Simulation summary

SCAN+rVV10 run on RuO₂(110) surface (P4₂/mnm, tetragonal), 15.8 Å thick layer (remark: doubtful: it includes the strain energy of another functional's geometry) finished: surface energy = 1.69 J/m²
HSE run on Ca₂RuZn₃ (R3̄m, rhombohedral), neutral H in an interstitial position, 24 atoms per supercell, pure elements as reference (remark: doubtful: it includes the strain energy of another functional's geometry) finished: defect formation energy = -0.28 eV
SevenNet-0 (machine-learned potential) run on YbCu₂ (P6₃/mmc, hexagonal), Pd-on-Cu substitution (site 1 of 2), 1 of 24 replaced finished: substitution energy = -1.06 eV
GGA-PBEsol run on Co₂PtNiAl₄ (R3̄m, rhombohedral), neutral antisite Al on the Pt sublattice, 32 atoms per supercell, pure elements as reference finished: defect formation energy = 2.29 eV
r²SCAN run on HgGe₂S₂ (R3̄m, rhombohedral) finished: mean electron mass = 0.30 electron masses
r2SCAN+SOC run on WP₄ (C2/c, monoclinic), Te-on-P substitution (next to 2 P and 2 W), 1 of 24 replaced finished: density of states within about 0.4 eV of the Fermi level = 0.194 states/eV per atom
OFR2 run on CaNbIr₂Al (I4̄m2, tetragonal) finished: calculated band gap = 0.00 eV
r2SCAN+SOC run on ordered LaP₀.₈Sb₀.₂(100) surface (C2/m, monoclinic), 6.2 Å thick layer finished: work function = 2.93 eV
r²SCAN run on Y25Sb5Se19Cl (C2) finished: lattice constant a = 13.78 Å, lattice constant b = 20.61 Å, lattice constant c = 10.16 Å
r²SCAN run on In₇As₂Sb₅ (C2/m, monoclinic), neutral antisite Sb on the As sublattice, 42 atoms per supercell, pure elements as reference finished: defect formation energy = 0.22 eV
r²SCAN run on Hf2Rh2In (P4/mbm), (100) surface, 7.5 Å film finished: work function = 3.87 eV
MVS run on L12 TiPt3 (Pm-3m) finished: density of states within about 0.4 eV of the Fermi level = 0.784 states/eV per atom